Simulation summary

h-boron nitride, pair made of C on the B site and a N-on-B antisite defect (CB–NB), at the measured lattice, charge 0, spin 1/2, about C1 symmetry, nucleus: B with 3 N at 1.43 to 1.44 Å, 2.42 Å from the atom with the most spin, the lower in isotropic coupling's size of 2 such by HSE06 (remark: in a test radical the isotropic part was over 25% off the all-electron value) => boron-11 hyperfine tensor eigenvalue closest to zero 11.8 MHz, intermediate-magnitude principal value of the ¹¹B hyperfine tensor 13.0 MHz, boron-11 HFC principal value (largest in magnitude) 19.3 MHz, core spin-polarisation contribution to the ¹¹B Fermi contact term -1.10 MHz